DFT results

OSiO(a) → SiO(a) + O(a) on the Ru(10-15) facet by harmonic transition-state theory on rev-vdW-DF2 (remark: this method missed its lab check on barriers) → log10 of the forward rate constant in s⁻¹ (200 °C) 1.4, log10 of the forward rate constant in s⁻¹ (300 °C) 3.4, log10 of the forward rate constant in s⁻¹ (400 °C) 4.9, log10 of the backward rate constant in s⁻¹ (300 °C, per site at unit coverages) 0.6
reaction MoCp2* + O* → Mo(cyclo[CCHCHCHCH])(Cp)* + OH* on Mo(110) by harmonic transition-state theory on rev-vdW-DF2 (remark: this method missed its lab check on barriers) → log10 of the forward rate constant in s⁻¹ (200 °C, per site at unit coverages) -2.0, log10 of the forward rate constant in s⁻¹ (300 °C, per site at unit coverages) 0.6, log10 of the forward rate constant in s⁻¹ (400 °C, per site at unit coverages) 2.5, log10 of the backward rate constant in s⁻¹ (300 °C, per site at unit coverages) 5.0